Crystal & Case & Theory & Remark & Nuclear quadrupole coupling constant C_Q of ⁷¹Ga [MHz] & Quadrupolar asymmetry parameter η$_{Q}$ \\
\hline
low-density a-InGaZnO$_{4}$ (ρ = 5.53 g/cm³) & Ga atom (with a share of the trapped electrons; neighbours O at 1.81, 1.91 and 1.96 Å; nearest metal In at 2.60 Å; 1.54 Å from the defect) at an O vacancy (charge 0; the missing O was bonded to 1 In and 2 Ga; nearest metals Ga at 1.5 Å, In at 1.7 Å, Ga at 2.5 Å, Zn at 3.3 Å and In at 3.4 Å) & LAK on r2SCAN geometries & such values missed their lab check; a learned potential made the glass & -26.3 & 0.46 \\